Ir_Al in RuAl(110) (Al/Ru-terminated, site depth 2.1 Å) was studied in rev-vdW-DF2 (remark: this method missed its lab check on pure metals), where its Ir_Al defect formation energy with chemical potentials from solid Ir and solid Al equals 1.99 eV and its energy of the impurity at this site relative to the same kind of site 4.2 Å deep (negative means more stable here) equals -0.07 eV.
Within rev-vdW-DF2, one Ga atom filling a single Si vacancy 1.9 Å beneath the Co/Si-terminated (110) facet of CoSi2 (remark: this method missed its lab check on pure metals) is found to have a substitutional incorporation energy (Ga source: gaseous GaH3 minus 3/2 H2, Si sink: crystalline Si) of -0.84 eV and an energy of the impurity at this site relative to the same kind of site 3.8 Å deep (negative means more stable here) of 0.05 eV.
Mg in place of one Al atom in the top plane of the Al-terminated NiAl(100) surface was studied in rev-vdW-DF2 (remark: this method missed its lab check on pure metals; the clean slab may be magnetic), where its Mg_Al defect formation energy with chemical potentials from solid Mg and solid Al equals -0.31 eV.
Ni in place of one Ti atom 0.8 Å below the Si/Ti-terminated TiSi(210) surface (axes b < c < a) was studied in rev-vdW-DF2 (remark: this method missed its lab check on pure metals), where its E_f(Ni_Ti) referenced to solid Ti and FM bulk Ni equals 1.45 eV and its energy of the impurity at this site relative to the same kind of site 5.1 Å deep (negative means more stable here) equals -0.70 eV.